Calculated properties

formula; case; method; remark; initial-state Se 3d binding-energy shift with respect to the Se_Si defect with charge 0 [eV]
diamond cubic Si; selenium–zinc complex (Se_Si–Zn_Si), charge 0, atom: Se with 3 Si at 2.45 Å and 1 Zn at 2.63 Å, part of the defect; r2SCAN ΔSCF; "such values missed their lab check, which had only other elements; one k-point can split like atoms by about 0.3 eV"; 0.20